{"compound": "rhombohedral InAlCdO4", "space_group": "R3m, No. 160", "method": "DFT (PBEsol)", "shear modulus (Hill average) [GPa]": 38.48, "Young's modulus (Hill average) [GPa]": 107.0, "elastic constant C11 [GPa]": 217.4, "elastic constant C12 [GPa]": 121.8, "elastic constant C13 [GPa]": 127.2}